[r2SCAN+rVV10] Fr₈I₃Br₄ (C2/m): spin polarisation at the Fermi level = 87 %
[r2SCAN with spin–orbit coupling] BiCrTe₂ (R3̄m): MAE/V = -0.41 MJ/m³, magnetocrystalline anisotropy (MCA) = -0.30 meV per magnetic atom
[r2SCAN with HSE06 band edges] Sr₂BiScO₆ (P2₁/c), Va_Bi, in the growth environment that most promotes this defect: formation energy E_f of the defect with charge +3 for a Fermi level at the top of the valence band = 1.47 eV, formation energy E_f of the defect with charge +2 for a Fermi level at the top of the valence band = 3.00 eV, formation energy E_f of the defect with charge 0 for a Fermi level at the top of the valence band = 6.79 eV, formation energy E_f of the defect with charge -1 for a Fermi level at the top of the valence band = 8.54 eV
[HSE06 hybrid DFT] AuAlSe₂ (Ibam), Alᵢ: (1−/2−) CTL above the VBM = 1.99 eV, (1−/2−) CTL below the CBM = 0.04 eV
[HSE06 with spin–orbit coupling] Bi₄GeTe₆S (P3̄m1), electron transport: thermopower at 900 K for a doping level of 1e+18 cm⁻³ = -43 μV/K
[r2SCAN meta-GGA] Sr2Pt3Zn (P63/mmc): principal EFG component V_zz at the Pt site = -29.4 ×10²¹ V/m², EFG asymmetry parameter η at the Pt site = 0.61
[r2SCAN meta-GGA] TlCu₂O₂ (Imma), 300 K: wavenumber below which modes carry 50% of the heat in a polycrystal with 100 nm grains = 88 cm^-1, wavenumber below which modes carry 90% of the heat in a polycrystal with 100 nm grains = 271 cm^-1
[r2SCAN with spin–orbit coupling] Fe₃Ir₃Si₂ (R3m): MAE/V = 0.054 MJ/m³, magnetocrystalline anisotropy (MCA) = 0.011 meV per magnetic atom
[r2SCAN meta-GGA] Sr₂LaWN₄ (Pmn2₁): computed E_g^dir = 0.14 eV, computed band gap in the presence of spin-orbit coupling = 0.10 eV
[r2SCAN meta-GGA] ZnTi(SO4)3 (R3c): Zn c-axis RMS displacement at 298 K = 0.094 angstrom, u_rms,⊥c(Zn, 298 K) = 0.102 angstrom, Ti c-axis RMS displacement at 298 K = 0.068 angstrom, u_rms,⊥c(Ti, 298 K) = 0.076 angstrom, S c-axis RMS displacement at 298 K = 0.077 angstrom, u_rms,⊥c(S, 298 K) = 0.086 angstrom
[r2SCAN meta-GGA] La₃IrIn₂ (Cmmm): principal EFG component V_zz at the Ir site = 22.8 ×10²¹ V/m², EFG asymmetry parameter η at the Ir site = 0.52, Ir quadrupolar coupling constant C_Q (absolute value) = 450 MHz, frequency of the uppermost Ir NQR line = 235 MHz
[r2SCAN meta-GGA] Sr₂AuGa₃ (Pmm2), 197Au nuclear gamma resonance (NGR) spectrum: nuclear quadrupole splitting of Au = 4.24 mm/s, principal EFG component V_zz at the Au site = 38.0 ×10²¹ V/m², EFG asymmetry parameter η at the Au site = 0.56
[r2SCAN+rVV10] Ba₃PtN (P2₁/m): net magnetization = 0.00 μB per atom
[r2SCAN with HSE06 band edges] beta-niobium(V) oxynitride, Nbᵢ (remark: further charges may be stable): E_ZPL (hole capture, initial charge +3) = 1.42 eV, relaxation energy for hole capture in charge state +3 = 0.40 eV, mean phonon energy E_ph for capture of a hole by the +3 charge state = 69 meV, emission peak energy for radiative hole capture in charge state +3 = 1.02 eV, luminescence band width at 300 K for capture of a hole by the defect with charge +3 = 0.42 eV
[r2SCAN meta-GGA] BaMnPtO₆ (P312): O c-axis RMS displacement at 298 K = 0.103 angstrom, u_rms,⊥c(O, 298 K) = 0.094 angstrom
[r2SCAN meta-GGA] ScRhIrSn (I4̄m2): principal EFG component V_zz at the Rh site = 1.10 ×10²¹ V/m²
[r2SCAN meta-GGA] CaRuIrGa₂ (P4/nmm): Ru quadrupolar coupling constant C_Q (absolute value) = 14.6 MHz, frequency of the uppermost Ru NQR line = 4.38 MHz, principal EFG component V_zz at the Ir site = -14.5 ×10²¹ V/m², EFG asymmetry parameter η at the Ir site = 0.00, Ir quadrupolar coupling constant C_Q (absolute value) = 286 MHz, frequency of the uppermost Ir NQR line = 143 MHz
[r2SCAN+rVV10] HgIn₄As₄Se (R3m): principal EFG component V_zz at the Hg site = -19.4 ×10²¹ V/m², EFG asymmetry parameter η at the Hg site = 0.00, Hg quadrupolar coupling constant C_Q (absolute value) = 182 MHz, frequency of the uppermost Hg NQR line = 90.9 MHz
[r2SCAN with spin–orbit coupling] ZrCoRhAl (F4̄3m): m_orb(Rh) for M ∥ c = 0.014 Bohr magnetons
[r2SCAN meta-GGA] Na₃Li₃HgCl₈ (R3̄m): principal EFG component V_zz at the Hg site = 3.05 ×10²¹ V/m², EFG asymmetry parameter η at the Hg site = 0.00, Hg quadrupolar coupling constant C_Q (absolute value) = 28.5 MHz, frequency of the uppermost Hg NQR line = 14.3 MHz
[r2SCAN meta-GGA] a-Fe₇₅B₂₅ (at.%) (remark: a learned potential made the glass): Young's modulus (Y) = 171.216 GPa
[r2SCAN with spin–orbit coupling] Cr₄Co₈Al₃Ge (R3̄m): MAE/V = 0.012 MJ/m³, magnetocrystalline anisotropy (MCA) = 0.0011 meV per magnetic atom, anisotropy field B_a = 0.035 T, magnetic hardness parameter √(K/(μ₀M_s²)) = 0.15, upper bound on (BH)_max = 22 kJ/m³
[r2SCAN with spin–orbit coupling] CoIrCuSi (F4̄3m): MAE/V = -4.41 MJ/m³, magnetocrystalline anisotropy (MCA) = -1.3 meV per magnetic atom
[r2SCAN meta-GGA] HfZrAu (P4/mmm): principal EFG component V_zz at the Hf site = 3.52 ×10²¹ V/m², Hf quadrupolar coupling constant C_Q (absolute value) = 287 MHz, frequency of the uppermost Hf NQR line = 61.5 MHz
[HSE06 hybrid DFT] BeGeP2 (I-42d), interstitial P: (1+/0) CTL above the VBM = 0.91 eV, (1+/0) CTL below the CBM = 0.71 eV, (0/1−) CTL above the VBM = 1.00 eV, (0/1−) CTL below the CBM = 0.62 eV
[r2SCAN meta-GGA] Cu₂CdSiTe₂S₂ (Fmm2): Cu root mean square displacement (1D RMSD) at 0 K = 0.055 angstrom, Cd root mean square displacement (1D RMSD) at 0 K = 0.048 angstrom, Si root mean square displacement (1D RMSD) at 0 K = 0.049 angstrom, Te root mean square displacement (1D RMSD) at 0 K = 0.039 angstrom, S root mean square displacement (1D RMSD) at 0 K = 0.052 angstrom
[r2SCAN meta-GGA] SrPtSn₂ (Cmcm): principal EFG component V_zz at the Pt site = -6.34 ×10²¹ V/m², EFG asymmetry parameter η at the Pt site = 0.45
[r2SCAN with spin–orbit coupling] ScMn₂CP (Cmcm): Mn orbital moment for magnetization along the a axis = 0.005 Bohr magnetons, Mn orbital magnetic moment (spin quantization axis along b) = 0.015 Bohr magnetons
[r2SCAN meta-GGA] KReO₄ (potassium tetraoxorhenate(VII)) (I4₁/a), 300 K: lattice thermal conductivity along the c axis = 1.1 W/m-K
[r2SCAN meta-GGA] Ti₃PtZn₂ (P4mm): principal EFG component V_zz at the Pt site = -15.2 ×10²¹ V/m², EFG asymmetry parameter η at the Pt site = 0.00
[r2SCAN meta-GGA] La₃Ga₅O₁₂ (lanthanum gallium garnet) (Ia3̄d), 300 K: wavenumber below which modes carry 50% of the heat in a polycrystal with 100 nm grains = 54 cm^-1, wavenumber below which modes carry 90% of the heat in a polycrystal with 100 nm grains = 163 cm^-1
[r2SCAN meta-GGA] TiNiIrZn (I4̄m2), 193Ir nuclear gamma resonance (NGR) spectrum: nuclear quadrupole splitting of Ir = 0.83 mm/s, principal EFG component V_zz at the Ir site = 5.39 ×10²¹ V/m², EFG asymmetry parameter η at the Ir site = 0.00